Calculated properties

- PdPuPH in P-6m2: DFT-r2SCAN abs(m_spin) on Pu (SOC) 4.21 μB, net μ_spin (SOC) 0.03 μB per formula unit
- Ca3Ga2Ge2 in Immm: DFT-r2SCAN shortest Ga–Ga bond length 2.41 Å, d_NN(Ga–Ge) 2.49 Å, d_NN(Ca–Ga) 3.12 Å